At the r²SCAN+rVV10 level, an Ag monomer at a close-packed step on W(110) (remark: the slab's magnetism may be an artefact) shows an adsorption energy difference between the foot of the step and the terrace (step minus terrace, negative if the step is favored) of -0.381 eV.